Calculated properties

| crystal | case | method | remark | minimum internuclear distance at a collision energy of 1 eV [Å] | minimum internuclear distance at a collision energy of 3 eV [Å] | minimum internuclear distance at a collision energy of 10 eV [Å] | minimum internuclear distance at a collision energy of 30 eV [Å] | minimum internuclear distance at a collision energy of 100 eV [Å] | minimum internuclear distance at a collision energy of 300 eV [Å] |
|---|---|---|---|---|---|---|---|---|---|
| two-atom system of uncharged Ga and Zr in free space | lowest state identified, atoms colliding head-on, vs. initial relative kinetic energy | scalar-relativistic Hartree-Fock | not checked against measurements | 2.129 | 1.966 | 1.691 | 1.397 | 1.089 | 0.832 |
| two-atom system of uncharged Mn and Sb in free space | lowest state identified, atoms colliding head-on, vs. initial relative kinetic energy | scalar-relativistic Hartree-Fock | not checked against measurements | 2.303 | 2.079 | 1.756 | 1.444 | 1.139 | 0.866 |